Simulation summary

* Mg1 S7 Zn6 in R3m, No. 160, arsenic-for-sulfur substitution (site 7 of 7), substitution level 1/21: DFT-PBEsol net magnetic moment of the simulation cell (spin only) 1 μ_B, maximum local spin moment 0.325 μ_B
* Cl2 Ni3 O10 Se4 in C2/m, No. 12, antimony-for-selenium substitution, substitution level 1/8: r2SCAN+rVV10 (remark: not the ground state) net magnetic moment of the simulation cell (spin only) 11 μ_B, maximum local spin moment 1.676 μ_B